First-principles data

Within hybrid DFT (HSE06), Sn substituting for In in Mg3Au2In in Pmc21 (1 in 4) is found to have a substitution energy of 0.21 eV.

Ta substituting for Ti in beta-Al2TiO5 in Cmcm (1 in 6) was studied in DFT (PBEsol) (remark: doubtful), where its substitution energy equals 1.81 eV.

Within hybrid DFT (HSE06), Ta substituting for Nb in YNb2Pd9 in P4/mmm (1 in 8) is found to have a substitution energy of -0.25 eV.

A titanium substitutional on zirconium (Ti_Zr) in ZnZr2N in #166 (substitution level 1/14) was studied in PET-MAD-S 1.6 (machine-learned potential), where its substitution energy equals -0.13 eV.

Within DFT (r2SCAN), Au substituting for Bi in Pd3Bi3Sb in R-3 (1 in 12) (remark: doubtful: it includes the strain energy of another functional's geometry) is found to have a substitution energy of 0.37 eV.

An arsenic substitutional on phosphorus (As_P) in FeMnBaP2 in #119 (substitution level 1/10) was studied in DFT (r2SCAN) (remark: doubtful), where its substitution energy equals 0.22 eV.

Within hybrid DFT (HSE06), Al substituting for Zn (next to 3 S and 1 Te) in Zn4SSeTe2 in R3m (1 in 16) (remark: doubtful: it includes the strain energy of another functional's geometry) is found to have a substitution energy of 1.11 eV.

Within PET-OMat-S (machine-learned potential), Br substituting for Te in Li2MgGeTe4 in I-4 (1 in 16) is found to have a substitution energy of -0.81 eV.

Within N12, a chlorine substitutional on oxygen (Cl_O) in NbFeBa2O6 in #225 (substitution level 1/24) (remark: not the ground state; doubtful: it includes the strain energy of another functional's geometry) is found to have a substitution energy of 2.14 eV.

As substituting for Zn in Cu2ZnGeTe4 in I-42m (1 in 4) was studied in hybrid DFT (HSE06) (remark: doubtful: it includes the strain energy of another functional's geometry), where its substitution energy equals 2.49 eV.

Within DFT (PBEsol), a scandium substitutional on hafnium (Sc_Hf) in Al3GaHf2 in #166 (substitution level 1/8) is found to have a substitution energy of -0.19 eV.

An antimony substitutional on tellurium (Sb_Te) in AlGaZnSe3Te in #1 (substitution level 1/5) was studied in PET-OMat-S (machine-learned potential), where its substitution energy equals 1.42 eV.